{"compound": "orthorhombic Al6 Cd1 In5 N12", "space_group": "Pmm2", "system": "long dopant–dopant distance", "method": "r2SCAN+D3(BJ)", "pair interaction energy E_int (negative values indicate attraction) [eV]": -0.040}
{"compound": "Y7TaIr6Au2", "space_group": "I4mm", "system": "close pair", "method": "SevenNet-l3i5 (machine-learned potential)", "pair interaction energy E_int (negative values indicate attraction) [eV]": -0.338}
{"compound": "orthorhombic Ir8 Mg5 Nb2 Pb1", "space_group": "Fmm2", "system": "near configuration", "method": "GGA-PBEsol", "remark": "doubtful", "pair interaction energy E_int (negative values indicate attraction) [eV]": 0.736}
{"compound": "orthorhombic Ga4 I1 In4 Te7", "space_group": "Imma", "system": "long dopant–dopant distance", "method": "MS0", "remark": "doubtful: it includes the strain energy of another functional's geometry", "pair interaction energy E_int (negative values indicate attraction) [eV]": 0.415}
{"compound": "triclinic N8 Re1 Si5", "space_group": "P1", "system": "near configuration", "method": "WC", "remark": "doubtful: it includes the strain energy of another functional's geometry", "pair interaction energy E_int (negative values indicate attraction) [eV]": -1.788}
{"compound": "triclinic Ru7 S1 Si8", "space_group": "P1", "system": "long dopant–dopant distance", "method": "HSE", "remark": "doubtful: it includes the strain energy of another functional's geometry", "pair interaction energy E_int (negative values indicate attraction) [eV]": -0.738}
{"compound": "monoclinic Ir13 Rh1 Ti2", "space_group": "Cm", "system": "near configuration", "method": "OFR2", "remark": "doubtful: it includes the strain energy of another functional's geometry", "pair interaction energy E_int (negative values indicate attraction) [eV]": 0.014}
{"compound": "Ge2Si13As", "space_group": "P1", "system": "far pair", "method": "LDA", "remark": "doubtful: it includes the strain energy of another functional's geometry", "pair interaction energy E_int (negative values indicate attraction) [eV]": 0.009}
{"compound": "monoclinic Al1 C1 Ga6 N6", "space_group": "C2", "system": "near configuration", "method": "SevenNet-0 (machine-learned potential)", "pair interaction energy E_int (negative values indicate attraction) [eV]": 0.135}
{"compound": "monoclinic S1 Se7 Ta2 Zr2", "space_group": "Pm", "system": "near configuration", "method": "PET-OMAD-S (machine-learned potential)", "remark": "doubtful: it includes the strain energy of another functional's geometry", "pair interaction energy E_int (negative values indicate attraction) [eV]": 0.013}
{"compound": "triclinic Mg5 S9 Sb1 Zn3", "space_group": "P1", "system": "near configuration", "method": "r2SCAN+D3(BJ)", "remark": "doubtful: it includes the strain energy of another functional's geometry", "pair interaction energy E_int (negative values indicate attraction) [eV]": -1.247}
{"compound": "monoclinic Ca3 Cl1 N7 Ta3 W1", "space_group": "Cm", "system": "near configuration", "method": "PET-OMat-S (machine-learned potential)", "remark": "doubtful: the cells may differ in a second way, such as a distortion that only some of them made, so their differences needn't come from the stated change", "pair interaction energy E_int (negative values indicate attraction) [eV]": -2.748}
{"compound": "monoclinic Ir6 Ti6 Y1 Zr5", "space_group": "Cm", "system": "middle one of the dopant pairs", "method": "r²SCAN", "remark": "doubtful: the cell, or its vacuum, may be too small for this result", "pair interaction energy E_int (negative values indicate attraction) [eV]": -0.017}
{"compound": "Li2Ni13Au5", "space_group": "P1", "system": "close pair", "method": "HSE", "remark": "doubtful: it includes the strain energy of another functional's geometry", "pair interaction energy E_int (negative values indicate attraction) [eV]": 2.284}
{"compound": "triclinic B11 Pd1 Si4", "space_group": "P1", "system": "near configuration", "method": "vdW-DF3-opt1", "remark": "doubtful: it includes the strain energy of another functional's geometry", "pair interaction energy E_int (negative values indicate attraction) [eV]": -4.351}
{"compound": "monoclinic Bi6 Ge1 O3 S5", "space_group": "Cm", "system": "long dopant–dopant distance", "method": "r2SCAN+rVV10", "remark": "doubtful: the reference from which the result counts may be unsound", "pair interaction energy E_int (negative values indicate attraction) [eV]": -0.909}
{"compound": "monoclinic As1 Cr2 Mo4 S4 Se7", "space_group": "Pm", "system": "near configuration", "method": "GAM", "remark": "doubtful: it includes the strain energy of another functional's geometry", "pair interaction energy E_int (negative values indicate attraction) [eV]": -0.194}
{"compound": "triclinic In2 La1 Pd4 Sr9", "space_group": "P1", "system": "near configuration", "method": "HSE", "remark": "doubtful: it includes the strain energy of another functional's geometry", "pair interaction energy E_int (negative values indicate attraction) [eV]": 0.104}
{"compound": "trigonal Al5 Cd1 Co6 Si3", "space_group": "P31m", "system": "long dopant–dopant distance", "method": "HSE", "remark": "doubtful: it includes the strain energy of another functional's geometry", "pair interaction energy E_int (negative values indicate attraction) [eV]": -0.075}
{"compound": "triclinic Cd5 Cu1 S1 Te6 Zn1", "space_group": "P1", "system": "near configuration", "method": "r²SCAN", "remark": "doubtful: a label or description may not fit the structure that was computed", "pair interaction energy E_int (negative values indicate attraction) [eV]": -0.174}
{"compound": "monoclinic Cd6 Hg12 I2 Te19 Zn3", "space_group": "Cm", "system": "near configuration", "method": "PET-MAD-S 1.6+D3(BJ) (machine-learned potential)", "remark": "doubtful: the cells may differ in a second way, such as a distortion that only some of them made, so their differences needn't come from the stated change", "pair interaction energy E_int (negative values indicate attraction) [eV]": 0.568}
{"compound": "orthorhombic Al1 Sn5 Zr10", "space_group": "Amm2", "system": "long dopant–dopant distance", "method": "HSE", "remark": "doubtful: it includes the strain energy of another functional's geometry", "pair interaction energy E_int (negative values indicate attraction) [eV]": 0.021}
{"compound": "triclinic Ag4 Cl1 Hg2 S5 Se2 Sn2", "space_group": "P1", "system": "near configuration", "method": "HSE", "remark": "doubtful: it includes the strain energy of another functional's geometry", "pair interaction energy E_int (negative values indicate attraction) [eV]": -1.474}
{"compound": "Cr9Li2Si16", "space_group": "C2", "system": "middle pair", "method": "GGA-PBEsol", "remark": "doubtful", "pair interaction energy E_int (negative values indicate attraction) [eV]": 0.422}
{"compound": "orthorhombic Ir4 Sn7 Zn1", "space_group": "Immm", "system": "near configuration", "method": "HSE", "remark": "doubtful: it includes the strain energy of another functional's geometry", "pair interaction energy E_int (negative values indicate attraction) [eV]": 0.132}
{"compound": "orthorhombic Nb1 Ni17", "space_group": "Amm2", "system": "near configuration", "method": "PET-OMat-S (machine-learned potential)", "pair interaction energy E_int (negative values indicate attraction) [eV]": 0.668}
{"compound": "orthorhombic As6 Ga5 Ge1 In2 P2", "space_group": "Amm2", "system": "long dopant–dopant distance", "method": "GGA-PBEsol", "remark": "doubtful", "pair interaction energy E_int (negative values indicate attraction) [eV]": 0.034}
{"compound": "monoclinic C3 Mo1 Si3 Ti8", "space_group": "Cm", "system": "middle one of the dopant pairs", "method": "HSE", "remark": "doubtful: it includes the strain energy of another functional's geometry", "pair interaction energy E_int (negative values indicate attraction) [eV]": -0.019}
{"compound": "monoclinic Mo1 Se8 Ti5", "space_group": "Pm", "system": "middle one of the dopant pairs", "method": "HSE", "remark": "doubtful: it includes the strain energy of another functional's geometry", "pair interaction energy E_int (negative values indicate attraction) [eV]": -0.049}
{"compound": "monoclinic Li8 Na7 Pb1 S8", "space_group": "C2/m", "system": "near configuration", "method": "GGA-PBEsol", "pair interaction energy E_int (negative values indicate attraction) [eV]": -1.067}
{"compound": "monoclinic As1 Ge5 Pt9", "space_group": "Pm", "system": "near configuration", "method": "PET-OMat-S (machine-learned potential)", "pair interaction energy E_int (negative values indicate attraction) [eV]": 0.009}
{"compound": "orthorhombic Au4 Pb1 Ti11", "space_group": "Immm", "system": "near configuration", "method": "HSE", "remark": "doubtful: it includes the strain energy of another functional's geometry", "pair interaction energy E_int (negative values indicate attraction) [eV]": 0.272}